Computed values

With HSE06, we obtain for Sn on Ge's site in diamond-cubic Ge (Fd-3m) (neutral) a nearest-neighbor Sn–Ge distance (4 Ge atoms) of 2.58 Å and a stretching force constant between tin and each of its 4 nearest germanium atoms of 7.7 eV/Å².